compound	system	functional	remark	result
monoclinic HfO2(-111) hydroxylated to 2.3 bridged and 2.3 terminal OH groups/nm²	Cl atom (bonded to Hf, and to Hf of the surface) of intact adsorbed HfCp2Cl2, θ = 0.76 nm⁻²	PBEsol ΔSCF on r2SCAN+rVV10 geometries	not checked against measurements	core-level Cl 2p3/2 binding-energy shift (relative to Cl bonded to Hf in gaseous HfCp2Cl2) -0.81 eV
clean GaAs(110) slab	Cl atom (bonded to Ga of the surface) of reacted Si2Cl6 (split into Cl5Si2 (on As) and Cl (on Ga)), θ = 0.74 nm⁻²	HSE06 ΔSCF on r2SCAN+rVV10 geometries	not checked against measurements; other products may be lower	Cl 2p3/2 binding energy minus that of Cl bonded to Si in gaseous Si2Cl6 -3.60 eV
bare TiN(100)	Cl atom (in Cl3Zr; bonded to Zr, and to Ti of the surface; one of 3 alike) of the adsorbed product of the step ZrCl4 → ZrCl3* + Cl*, coverage 0.86 per nm²	r2SCAN ΔSCF on r2SCAN+rVV10 geometries	not checked against measurements; the product may have lower forms	Cl 2p3/2 BE shift (after adding the work function of the surface without adsorbates, reference: Cl attached to Zr in ZrCl4 vapor) -3.73 eV; Cl 2p3/2 BE shift, initial-state part (adsorbate-free surface WF added, reference: Cl bonded to Zr in gas-phase ZrCl4) -1.31 eV; Cl 2p3/2 BE shift due to final-state effects, referenced to Cl bound to Zr in ZrCl4 vapor (WF of the adsorbate-free surface added to the BE) -2.42 eV
bare In0.5Ga0.5As(110)	Cl atom (bonded to As of the surface) of reacted Cl2 (split into Cl (on In) and Cl (on As)), coverage 0.69 per nm²	r2SCAN ΔSCF on r2SCAN+rVV10 geometries	not checked against measurements; the alloy is an ordered stand-in; other products may be lower	Cl 2p3/2 binding energy shift relative to Cl bonded to Cl in gas-phase Cl2 -4.37 eV; initial-state term of ΔEB(Cl 2p3/2) relative to Cl bonded to Cl in gaseous Cl2 -1.36 eV; Cl 2p3/2 binding-energy shift due to final-state effects (relative to Cl bonded to Cl in Cl2 gas) -3.01 eV
bare MgO(100)	Cl atom (bonded to Ta) of intact adsorbed TaCl5, coverage 0.71 per nm²	r2SCAN ΔSCF on r2SCAN+rVV10 geometries	not checked against measurements; a bond of the surface opens	EB(Cl 2p3/2) minus mean EB of the 5 Cl bonded to Ta in gaseous TaCl5 -3.06 eV; Cl 2p3/2 CLS, initial-state component, relative to Cl bonded to Ta in TaCl5(g), 5-atom mean -2.12 eV; final-state (screening) contribution to the Cl 2p3/2 binding-energy shift relative to Cl bonded to Ta in gaseous TaCl5, averaged over 5 such atoms -0.94 eV
a-SiO2 (4.1 OH/nm²)	Cl atom (in Cl2Ge; bonded to Ge; one of 2 alike) of the adsorbed product of the step O-H* + O-GeCl3* → (O)2GeCl2* + HCl (earlier: GeCl4 binds at O-H and loses Cl as HCl), θ = 0.69 nm⁻²	r2SCAN ΔSCF on r2SCAN+rVV10 geometries	not checked against measurements; one small patch, and a learned potential made the glass; the surface is metastable, as it has a lower form; the product may have lower forms	Cl 2p3/2 binding energy minus that of Cl bonded to Ge in gaseous GeCl4 -0.68 eV; initial-state contribution to the chlorine 2p3/2 chemical shift from chlorine bonded to germanium in GeCl4 vapour -0.06 eV; final-state term of ΔBE(Cl 2p3/2) vs. gas-phase GeCl4 (reference Cl bonded to Ge) -0.62 eV
clean CoSi2(111) surface with Si–Co–Si trilayer termination	Cl atom (bonded to W; Cl-W 2.36 Å) of intact adsorbed WCl5, θ = 0.91 nm⁻²	r2SCAN ΔSCF on r2SCAN+rVV10 geometries	not checked against measurements; may be in another magnetic state; at best metastable, as a reacted form is lower; a charge-transfer final state, so the main line may lie higher	Cl 2p3/2 BE shift (after adding the work function of the surface without adsorbates, reference: Cl attached to H in HCl vapor) -5.06 eV; Cl 2p3/2 BE shift due to final-state effects, referenced to Cl bound to H in HCl vapor (WF of the adsorbate-free surface added to the BE) -4.37 eV
bare α-Al2O3(0001)	Cl atom (bonded to Al of the surface) of the adsorbed product of the step BCl3 → BCl2* + Cl*, coverage 0.73 per nm²	PBEsol ΔSCF on r2SCAN+rVV10 geometries	not checked against measurements; the product may have lower forms	Cl 2p3/2 binding energy minus that of Cl bonded to B in gaseous BCl3 -3.60 eV
bare NiSi(010), in the setting Pnma, whose b is the shortest axis	Cl atom (bonded to Ta, and to Ni of the surface; Cl-Ta 2.39 Å, Cl-surface Ni 2.26 Å) of intact adsorbed TaCl5, coverage 0.89 per nm²	r2SCAN ΔSCF on r2SCAN+rVV10 geometries	not checked against measurements; the thin slab distorts; the surface is metastable, as it has a lower form; at best metastable, as a reacted form is lower	ΔEB(Cl 2p3/2) + Φ(adsorbate-free surface), relative to the average over 5 Cl bonded to Ta in gaseous TaCl5 -2.12 eV; initial-state part of the Cl 2p3/2 shift (relative to Cl bonded to Ta in gaseous TaCl5, a mean over 5 such atoms, after adding the adsorbate-free surface's work function) 0.16 eV; final-state (screening) part of the Cl 2p3/2 shift (relative to Cl bonded to Ta in gaseous TaCl5, a mean over 5 such atoms, after adding the adsorbate-free surface's work function) -2.28 eV
dimerized Si(100) (2×1) with a monolayer of H, one on each dimer atom	Cl atom (bonded to Ta; Cl-Ta 2.32 Å; one of 4 alike) of intact adsorbed TaCl5, θ = 0.85 nm⁻²	r2SCAN ΔSCF on r2SCAN+rVV10 geometries	not checked against measurements	EB(Cl 2p3/2) minus mean EB of the 5 Cl bonded to Ta in gaseous TaCl5 -2.13 eV; Cl 2p3/2 CLS, initial-state component, relative to Cl bonded to Ta in TaCl5(g), 5-atom mean -0.74 eV; final-state (screening) contribution to the Cl 2p3/2 binding-energy shift relative to Cl bonded to Ta in gaseous TaCl5, averaged over 5 such atoms -1.39 eV
adsorbate-free (100) surface of Si0.5Ge0.5 with p(2×2)-ordered tilted dimers	Cl atom (in Cl5Si2; bonded to Si; Cl-Si 2.10 Å) of reacted Si2Cl6 (split into Cl5Si2 (on Ge) and Cl (on Si)), θ = 0.82 nm⁻²	HSE06 ΔSCF on r2SCAN+rVV10 geometries	not checked against measurements; one random arrangement of the alloy; other products may be lower	Cl 2p3/2 binding energy minus that of Cl bonded to Si in gaseous Si2Cl6 -1.27 eV
gaseous chlorine (Cl2)	Cl atom (bonded to Cl; one of 2 alike), one molecule in free space	CCSD(T) with a fixed core hole on r2SCAN+rVV10 geometries	-	Cl 2p3/2 binding energy minus that of Cl bonded to H in gaseous HCl 0.45 eV
bare GaN(10-10)	Cl atom (bonded to Si, and to Ga of the surface; Cl-Si 2.48 Å, Cl-surface Ga 2.31 Å) of intact adsorbed Si2Cl6, coverage 1.01 per nm²	r2SCAN ΔSCF on r2SCAN+rVV10 geometries	not checked against measurements; partly dissociated, with a bond stretched by over 18%; at best metastable, as a reacted form is lower	Cl 2p3/2 binding energy minus that of Cl bonded to Si in gaseous Si2Cl6 -2.43 eV; initial-state contribution to the chlorine 2p3/2 chemical shift from chlorine bonded to silicon in Si2Cl6 vapour -0.63 eV; final-state term of ΔBE(Cl 2p3/2) vs. gas-phase Si2Cl6 (reference Cl bonded to Si) -1.80 eV
hydroxylated monoclinic ZrO2(001) surface (7.5 bridging OH/nm²)	Cl atom (in CH3AlCl; bonded to Al, and to Zr of the surface; accepting an H bond from O) of the adsorbed product of the step O-H* + AlMe2Cl → O-AlMeCl* + CH4, θ = 0.93 nm⁻²	r2SCAN ΔSCF on r2SCAN+rVV10 geometries	not checked against measurements; the product may have lower forms	core-level Cl 2p3/2 binding-energy shift relative to Cl bonded to Al in gaseous AlMe2Cl -1.95 eV; initial-state part of the Cl 2p3/2 shift (relative to Cl bonded to Al in gaseous AlMe2Cl) -0.35 eV; final-state (screening) part of the Cl 2p3/2 shift (relative to Cl bonded to Al in gaseous AlMe2Cl) -1.60 eV
clean AlN(10-10) slab	Cl atom (bonded to Al of the surface) of reacted Cl2 (split into Cl (on Al) and Cl (on N)), θ = 1.08 nm⁻²	r2SCAN ΔSCF on r2SCAN+rVV10 geometries	not checked against measurements; other products may be lower	Cl 2p3/2 binding energy shift relative to Cl bonded to Cl in gas-phase Cl2 -4.43 eV; initial-state term of ΔEB(Cl 2p3/2) relative to Cl bonded to Cl in gaseous Cl2 -2.79 eV; Cl 2p3/2 binding-energy shift due to final-state effects (relative to Cl bonded to Cl in Cl2 gas) -1.64 eV
clean (010) surface of β-Ga2O3	Cl atom (in Cl3Hf; bonded to Hf, and to Ga of the surface; one of 2 alike) of reacted HfCl4 (split into Cl3Hf (on Ga and O) and Cl (on Ga)), θ = 0.73 nm⁻²	HSE06 ΔSCF on r2SCAN+rVV10 geometries	not checked against measurements; the surface is metastable, as it has a lower form; other products may be lower	Cl 2p3/2 binding energy minus that of Cl bonded to Hf in gaseous HfCl4 -1.44 eV